Formula	Case	Method	Remark	Ga 2p3/2 BE (vs. E_vac of the adsorbate-free surface, one-point calibration to experiment) [eV]
pristine GaN(101̄0)	surface Ga atom (bonded to 3 N, and to I of the adsorbate; 0.1 Å below the adsorbate-free surface's top heavy atom) beside reacted SiH2I2 (split into H2ISi (on Ga and N) and I (on Ga)), coverage = 1.01/nm2	r2SCAN ΔSCF on r2SCAN+rVV10 geometries	its lab check passed, but had no case like this; its calibration, in a metal, may not carry over; other products may be lower	1121.84